Within r²SCAN+rVV10, Bi2 S1 Se2 (space group Pnma) is found to have a mean Bader basin volume (Bi) of 23.9 Å³, a mean Bader basin volume (Se) of 30.1 Å³ and a mean Bader basin volume (S) of 27.3 Å³.